{"formula": "ordered Hf₀.₅Zr₀.₅O₂", "sg": "Pc", "case": "hydrogen-tungsten pair (Hᵢ–W_Hf), spin state with total moment 1 μB for defect charge 0 and 2 μB for defect charge -1, metastable form of the defect at charge -1", "xc": "HISS", "remark": "such values missed their lab check", "E_rel (q = 0, from the q = -1 geometry) [eV]": 1.64, "E_rel (q = -1, from the q = 0 geometry) [eV]": 1.74}
{"formula": "Ga1 N1", "case": "vacancy-germanium pair (V_Ga–Ge_Ga), net magnetization 2 μB (q = 0), 1 μB (q = -1)", "xc": "r2SCAN", "remark": "such values missed their lab check", "E_rel (q = 0, from the q = -1 geometry) [eV]": 0.37, "SHR in charge state 0, from the geometry of charge state -1": 8.4, "effective mode energy in charge state 0, one-dimensional 0/-1 configuration coordinate [meV]": 33, "E_rel (q = -1, from the q = 0 geometry) [eV]": 0.38, "SHR in charge state -1, from the geometry of charge state 0": 7.8, "effective mode energy in charge state -1, one-dimensional 0/-1 configuration coordinate [meV]": 37}
{"formula": "Se1 Zn1", "case": "copper incorporated on the zinc sublattice, net magnetization 1 μB (q = 0), 0 μB (q = -1)", "xc": "HSE06", "remark": "such values missed their lab check", "E_rel (q = 0, from the q = -1 geometry) [eV]": 0.19, "SHR in charge state 0, from the geometry of charge state -1": 12, "effective mode energy in charge state 0, one-dimensional 0/-1 configuration coordinate [meV]": 13, "E_rel (q = -1, from the q = 0 geometry) [eV]": 0.21, "SHR in charge state -1, from the geometry of charge state 0": 13, "effective mode energy in charge state -1, one-dimensional 0/-1 configuration coordinate [meV]": 14}
{"formula": "zinc-blende InP", "sg": "F-43m", "case": "Mo on In's site, net spin 2 μB at charge +1 and 1 μB at charge 0", "xc": "r2SCAN", "remark": "such values missed their lab check", "E_rel (q = +1, from the q = 0 geometry) [eV]": 0.09, "SHR in charge state +1, from the geometry of charge state 0": 4.2, "effective mode energy in charge state +1, one-dimensional +1/0 configuration coordinate [meV]": 17, "E_rel (q = 0, from the q = +1 geometry) [eV]": 0.09, "SHR in charge state 0, from the geometry of charge state +1": 4.2, "effective mode energy in charge state 0, one-dimensional +1/0 configuration coordinate [meV]": 17}
{"formula": "B1 N1", "sg": "F4̄3m", "case": "manganese incorporated on the boron sublattice, net magnetization 2 μB (q = +2), 1 μB (q = +1)", "xc": "r2SCAN", "remark": "such values missed their lab check", "E_rel (q = +2, from the q = +1 geometry) [eV]": 0.32, "SHR in charge state +2, from the geometry of charge state +1": 2.6, "effective mode energy in charge state +2, one-dimensional +2/+1 configuration coordinate [meV]": 100, "E_rel (q = +1, from the q = +2 geometry) [eV]": 0.34, "SHR in charge state +1, from the geometry of charge state +2": 2.7, "effective mode energy in charge state +1, one-dimensional +2/+1 configuration coordinate [meV]": 108}
{"formula": "Al1 N1", "case": "iridium incorporated on the aluminum sublattice, net magnetization 0 μB (q = +2), 1 μB (q = +1)", "xc": "HSE06", "remark": "such values missed their lab check", "E_rel (q = +2, from the q = +1 geometry) [eV]": 0.74, "SHR in charge state +2, from the geometry of charge state +1": 13, "effective mode energy in charge state +2, one-dimensional +2/+1 configuration coordinate [meV]": 49, "E_rel (q = +1, from the q = +2 geometry) [eV]": 0.77, "SHR in charge state +1, from the geometry of charge state +2": 13, "effective mode energy in charge state +1, one-dimensional +2/+1 configuration coordinate [meV]": 50}
{"formula": "wurtzite ZnO", "sg": "P63mc", "case": "Ir on Zn's site, net spin 2 μB at charge +1 and 3 μB at charge 0", "xc": "r2SCAN", "remark": "one charge would lose its carrier to a band; such values missed their lab check", "E_rel (q = +1, from the q = 0 geometry) [eV]": 0.94}
{"formula": "Ga1 P1", "case": "antimony incorporated on the gallium sublattice, net magnetization 0 μB (q = 0), 1 μB (q = -1)", "xc": "r2SCAN", "remark": "one charge would lose its carrier to a band; from an extrapolated curve; such values missed their lab check", "E_rel (q = -1, from the q = 0 geometry) [eV]": 0.24, "SHR in charge state -1, from the geometry of charge state 0": 25}
{"formula": "monoclinic HfO₂", "case": "vacancy-nitrogen pair (V_O–N_O), O sites: CN = 4 to Hf, d_avg = 2.20 Å, and CN = 4 to Hf, d_avg = 2.20 Å, M = 0 μB (q = -1), 1 μB (q = -2), metastable at q = -2", "xc": "DD-r²SCAN", "remark": "the pair isn't bound at some charges; such values missed their lab check", "E_rel (q = -1, from the q = -2 geometry) [eV]": 0.82, "SHR in charge state -1, from the geometry of charge state -2": 22, "effective mode energy in charge state -1, one-dimensional -1/-2 configuration coordinate [meV]": 29, "effective mode energy in charge state -2, one-dimensional -1/-2 configuration coordinate [meV]": 28}
{"formula": "4H-SiC", "sg": "P6₃mc", "case": "defect pair of a vacancy on the carbon sublattice and vanadium incorporated on the silicon sublattice, on the hexagonal site of C and the quasi-cubic site of Si, magnetic moment 1 μB at charge +2 and 2 μB at charge +1, metastable configuration at charge +1", "xc": "DD-r²SCAN", "remark": "such values missed their lab check", "E_rel (q = +2, from the q = +1 geometry) [eV]": 0.37, "SHR in charge state +2, from the geometry of charge state +1": 6.6, "effective mode energy in charge state +2, one-dimensional +2/+1 configuration coordinate [meV]": 48, "E_rel (q = +1, from the q = +2 geometry) [eV]": 0.40, "SHR in charge state +1, from the geometry of charge state +2": 7.2, "effective mode energy in charge state +1, one-dimensional +2/+1 configuration coordinate [meV]": 48}
{"formula": "C", "sg": "Fd3̄m", "case": "substitutional vanadium, net magnetization 1 μB (q = 0), 2 μB (q = -1)", "xc": "r2SCAN", "remark": "such values missed their lab check", "E_rel (q = 0, from the q = -1 geometry) [eV]": 0.04, "SHR in charge state 0, from the geometry of charge state -1": 0.53, "effective mode energy in charge state 0, one-dimensional 0/-1 configuration coordinate [meV]": 81, "E_rel (q = -1, from the q = 0 geometry) [eV]": 0.05, "SHR in charge state -1, from the geometry of charge state 0": 0.55, "effective mode energy in charge state -1, one-dimensional 0/-1 configuration coordinate [meV]": 85}
{"formula": "low quartz (SiO₂)", "case": "sodium-germanium pair (Naᵢ–Ge_Si), spin state with total moment 0 μB for defect charge +1 and 1 μB for defect charge 0, metastable form of the defect at charge +1", "xc": "DD-r²SCAN", "remark": "one charge is never the lowest (negative U); from an extrapolated curve; such values missed their lab check", "E_rel (q = 0, from the q = +1 geometry) [eV]": 2.96}